First-principles data

| crystal | space group | case | method | remark | result |
|---|---|---|---|---|---|
| Si(OEt)4 adsorbed on bare cubic TaN(100), distorted | - | coverage 0.65 per nm², intact | r²SCAN+rVV10 | the thin slab distorts; the surface is metastable, as it has a lower form | shortest bond from adsorbate O to surface Ta 2.20 Å; shortest bond from adsorbate Si to surface N 1.74 Å; largest change in Si-O bond length on adsorption 0.228 Å; largest change in C-O bond length on adsorption 0.016 Å |
| InGaZnO<sub>4</sub> | P2/m, monoclinic | P atom occupying an O lattice site, with its cations ordered, on the O site with 3 In + 1 Zn neighbours at a mean 2.12 Å, net spin 1 μB at charge +4 and 0 μB at charge +3 | DD-r²SCAN | it has rearranged away from the named sites; one charge is never the lowest (negative U); an unsure charge correction | transition level above valence band (+4/+3) 2.54 eV; transition level below conduction band (+4/+3) 1.54 eV |
| aqueous [VO2F2]⁻ | - | tetrahedral, singlet | B3LYP-D4/C-PCM with no outer waters | - | zero-point energy 27.0 kJ/mol; coordination number of V 4 |
| beta-Si3N4 | P63/m | Pd on Si's site, net spin 3 μB at charge -1 and 2 μB at charge -2 | DD-r²SCAN | the spin is unsure; such values missed their lab check | emission width at 0 K (electron capture at charge -1) 0.48 eV; emission width at 0 K (hole capture at charge -2) 0.49 eV |
| OH-terminated amorphous SiO<sub>2</sub> (4.1 OH nm⁻²) | - | inhibitor layer of FC6H4NH2 (bound by FC6H4NH2 + OH* → C6H5NF* + H2O), 1.45 nm² cell | ωB97M-V//r²SCAN+rVV10 | r2SCAN+rVV10 missed its lab check on layers' densities and losses; one patch of a glass that a learned potential made; the full layer is unfavourable at 200 °C and 100 Pa; the slab has a lower form; this layer may not form | reaction energy per added molecule (from 2.8 to 3.4 per nm²) 0.19 eV; reaction energy per added molecule (from 3.4 to 4.1 per nm²) 0.68 eV |
| interstitial H in amorphous In-Ga-Zn oxide (In:Ga:Zn = 2:1:2) | - | 161-atom sample no. 4 | r2SCAN | a learned potential made the glass; not checked against measurements; the RPA puts such levels lower in energy; corrected for the glass's own relaxation | transition level below conduction band (+1/-1, between each charge's most stable site, counting only the hydride at -1) -1.30 eV; transition level below conduction band (+1/-1, between each charge's most stable site) -0.96 eV |
| Ga DB (As_2O back-bonded) near Al<sub>2</sub>O<sub>3</sub>/GaAs(001) with Ga termination | - | 0.7 Å into the GaAs from interface 1, the upper cation-terminated (001) face of GaAs against Al2O3 | HISS | one site in one model; a metastable level in HSE06; the same calculation in HSE06 failed its lab check on Si and SiC | transition level above valence band of GaAs (+1/0) 1.40 eV; transition level above valence band of GaAs (0/-1) 1.26 eV |
| a-InGaZnO (In:Ga:Zn = 4:1:1) | - | O atom (bonded to 1 In, 1 Ga and 1 Zn; to 2 In, 1 Ga and 1 Zn without the defect; 3.11 Å from the defect) at an O vacancy holding one H (charge +1; as H on metal; the missing O was bonded to 2 In, 1 Ga and 1 Zn; nearest metals In at 2.1 Å, Ga at 2.1 Å, In at 2.2 Å, Zn at 2.4 Å and Zn at 3.4 Å) | LAK on r²SCAN geometries | such values missed their lab check; a learned potential made the glass | quadrupole coupling C_Q of ¹⁷O 3.28 MHz |